DFT results

With PBEsol, we obtain for orthorhombic Ge2TiSiO8 (Pmmm) an orientationally averaged effective hole mass (harmonic average) of 1.521 m_e and a mixing enthalpy with respect to Pmmm GeSiO4 and Pmmm GeTiO4 of 10.64 meV/atom.